DFT results

| crystal | system | theory | remark | result |
|---|---|---|---|---|
| amorphous HfO2 with 6.7 OH per 100 Å² of surface | reaction triazole → C2H2N3* + H* (by N-H scission; triazole = 1,2,4-triazole), supercell area 1.19 nm², p_gas = 10 Pa | transition-state theory on rev-vdW-DF2//r2SCAN+rVV10 | this method missed its lab check on sticking probabilities; one patch of a glass that a learned potential made; the product can fall back, so it assumes a further step that takes 1 s; with estimated vibrations | log10 of the net rate per site in s⁻¹, ignoring competing reactions (150 °C) -3.6; log10 of the net rate per site in s⁻¹, ignoring competing reactions (250 °C) -4.4; log10 of the net rate per site in s⁻¹, ignoring competing reactions (350 °C) -5.9; log10 of the net rate per site in s⁻¹, ignoring competing reactions (450 °C) -6.9 |
| amorphous Si3N4 with 4.3 NH2 and 4.3 NH per nm² | reaction N-H* + HfCp(NMe2)3 → N-Hf(C5H5)(NMe2)2* + HNMe2 (HfCp(NMe2)3 = (cyclopentadienyl)tris(dimethylamido)hafnium) at a full inhibitor layer of 1,2,4-triazole (bound by triazole + NH2* → C2H2N3* + NH3; 3.4 per nm²), 1.16 nm² cell, gas at 10 Pa | transition-state theory on r2SCAN+rVV10 | not checked against measurements; an unconfirmed saddle; its edge-sharing tetrahedra may be unusually reactive; one patch of a glass that a learned potential made; the separated products may be too high; the slab has a lower form; with estimated vibrations | log10 of the net rate per site in s⁻¹, ignoring competing reactions (150 °C) -1.5; log10 of the net rate per site in s⁻¹, ignoring competing reactions (250 °C) -2.0; log10 of the net rate per site in s⁻¹, ignoring competing reactions (350 °C) -2.3 |
| amorphous Al2O3 with 7.2 OH per 100 Å² of surface | reaction [C2H5O]* + Hf(NMe2)4 → NMe2* + [C2H5O]Hf(NMe2)3 (Hf(NMe2)4 = tetrakis(dimethylamido)hafnium) at a full inhibitor layer of ethanol (bound by EtOH + OH* → C2H5O* + H2O; 5.4 per nm²), supercell area 1.11 nm², p_gas = 10 Pa | transition-state theory on ωB97M-V//r2SCAN+rVV10 | not checked against measurements; from a constrained structure, not a true saddle; in the adsorbed product the ligand only bridges to the surface; one patch of a glass that a learned potential made; the products lie above the transition state; the separated products may be too high; the slab has a lower form; with estimated vibrations | log10 of the net rate per site in s⁻¹, ignoring competing reactions (150 °C) -9.5; log10 of the net rate per site in s⁻¹, ignoring competing reactions (250 °C) -7.3; log10 of the net rate per site in s⁻¹, ignoring competing reactions (350 °C) -6.7 |
| clean Ru(0001) | reaction [C4H7O]* + Ru(dmbd)(CO)3 → [C4H7O]Ru(dmbd)(CO)2* + CO (Ru(dmbd)(CO)3 = tricarbonyl(2,3-dimethylbutadiene)ruthenium) at a full inhibitor layer of butanal (bound by butanal → C4H7O* + ½ H2; 3.8 per nm²), less one molecule per cell,, supercell area 1.57 nm², p_gas = 10 Pa | transition-state theory on rev-vdW-DF2//r2SCAN+rVV10 | not checked against measurements; a spectator ligand has slipped on or left its metal; with estimated vibrations | log10 of the net rate per site in s⁻¹, ignoring competing reactions (150 °C) -5.3; log10 of the net rate per site in s⁻¹, ignoring competing reactions (250 °C) -4.8; log10 of the net rate per site in s⁻¹, ignoring competing reactions (350 °C) -4.5 |
| clean W(110) | reaction SiMe3(OMe) → SiMe3* + OMe* (SiMe3(OMe) = methoxytrimethylsilane), supercell area 1.13 nm², p_gas = 10 Pa | transition-state theory on rev-vdW-DF2//r2SCAN+rVV10 | this method missed its lab check on sticking probabilities; the product can fall back, so it assumes a further step that takes 1 s; with estimated vibrations | log10 of the net rate per site in s⁻¹, ignoring competing reactions (150 °C) 1.3; log10 of the net rate per site in s⁻¹, ignoring competing reactions (250 °C) 0.5; log10 of the net rate per site in s⁻¹, ignoring competing reactions (350 °C) -0.4; log10 of the net rate per site in s⁻¹, ignoring competing reactions (450 °C) -2.1 |
| amorphous SiO2 with 4.1 OH per nm² | reaction O-H* + SiH(NMe2)3 → O-Si(NMe2)3* + H2 (SiH(NMe2)3 = tris(dimethylamino)silane), 1.45 nm² cell, gas at 10 Pa | transition-state theory on HSE06-D3(BJ)//r2SCAN+rVV10 | r2SCAN+rVV10 missed its lab check on sticking probabilities; one patch of a glass that a learned potential made; the slab has a lower form; with estimated vibrations | log10 of the net rate per site in s⁻¹, ignoring competing reactions (150 °C) -9.2; log10 of the net rate per site in s⁻¹, ignoring competing reactions (250 °C) -8.1; log10 of the net rate per site in s⁻¹, ignoring competing reactions (350 °C) -7.3; log10 of the net rate per site in s⁻¹, ignoring competing reactions (450 °C) -6.8 |
| TiN(100) (clean surface) | reaction MoO2Cl2 → MoO2Cl* + Cl* at a full inhibitor layer of 3-hexyne (bound by hexyne → C6H9* + ½ H2; 2.8 per nm²), less one molecule per cell,, supercell area 1.78 nm², p_gas = 10 Pa | transition-state theory on r2SCAN+rVV10 | not checked against measurements; its electronic state is in doubt; the product can fall back, so it assumes a further step that takes 1 s; with estimated vibrations | log10 of the net rate per site in s⁻¹, ignoring competing reactions (250 °C) -5.9; log10 of the net rate per site in s⁻¹, ignoring competing reactions (400 °C) -4.4; log10 of the net rate per site in s⁻¹, ignoring competing reactions (550 °C) -3.4 |
| bare Mo(110) | reaction Mo(NtBu)2(NMe2)2 → Mo(NtBu)(NMe2)2* + NtBu* (Mo(NtBu)2(NMe2)2 = bis(tert-butylimido)bis(dimethylamido)molybdenum) at a full inhibitor layer of acetic acid (bound by AcOH → C2H3O* + O* + ½ H2; 3.9 per nm²), less one molecule per cell,, 1.54 nm² cell, gas at 10 Pa | transition-state theory on optB88-vdW//r2SCAN+rVV10 | not checked against measurements; from a constrained structure, not a true saddle; the inhibitors move aside, over an unknown barrier; with estimated vibrations | log10 of the net rate per site in s⁻¹, ignoring competing reactions (150 °C) -11.6; log10 of the net rate per site in s⁻¹, ignoring competing reactions (250 °C) -10.2; log10 of the net rate per site in s⁻¹, ignoring competing reactions (350 °C) -9.6 |
| bare C54 TiSi2(001) surface | reaction C2H3O2* → C2H3O* + O* at a full inhibitor layer of acetic acid (bound by AcOH → C2H3O2* + H*; 3.2 per nm²), A = 1.57 nm² per cell | transition-state theory on r2SCAN+rVV10 | this method missed its lab check on layers' densities and losses; faster ways of decomposing weren't searched; no saddle was found; the product can fall back, so it assumes a further step that takes 1 s; the products may lie far above their lowest places; the slab has a lower form | log10 of the net rate per site in s⁻¹, ignoring competing reactions (150 °C) -1.7; log10 of the net rate per site in s⁻¹, ignoring competing reactions (250 °C) -1.4; log10 of the net rate per site in s⁻¹, ignoring competing reactions (350 °C) -1.1; log10 of the net rate per site in s⁻¹, ignoring competing reactions (450 °C) -1.0 |
| Cu2O(100) with a bridging OH density of 5.6 nm⁻², as a model of the native oxide on Cu | reaction O-H* + RuCp2 → O-Ru(C5H5)* + CpH (RuCp2 = bis(cyclopentadienyl)ruthenium), supercell area 1.43 nm², p_gas = 10 Pa | transition-state theory on optB88-vdW//r2SCAN+rVV10 | r2SCAN+rVV10 missed its lab check on sticking probabilities; with estimated vibrations | log10 of the net rate per site in s⁻¹, ignoring competing reactions (150 °C) -12.5; log10 of the net rate per site in s⁻¹, ignoring competing reactions (250 °C) -10.0; log10 of the net rate per site in s⁻¹, ignoring competing reactions (350 °C) -8.3; log10 of the net rate per site in s⁻¹, ignoring competing reactions (450 °C) -7.1 |
| clean Cu(111) | reaction RuCp2 → C10H9Ru* + H* (by C-H scission; RuCp2 = bis(cyclopentadienyl)ruthenium) at a full inhibitor layer of acetylacetone (enol) (bound by Hacac → C5H7O2* + ½ H2; 2.7 per nm²), supercell area 1.48 nm², p_gas = 10 Pa | transition-state theory on rev-vdW-DF2//r2SCAN+rVV10 | not checked against measurements; assumes that the H is carried off; the inhibitors move aside, over an unknown barrier; with estimated vibrations | log10 of the net rate per site in s⁻¹, ignoring competing reactions (150 °C) -13.3; log10 of the net rate per site in s⁻¹, ignoring competing reactions (250 °C) -10.7; log10 of the net rate per site in s⁻¹, ignoring competing reactions (350 °C) -8.9 |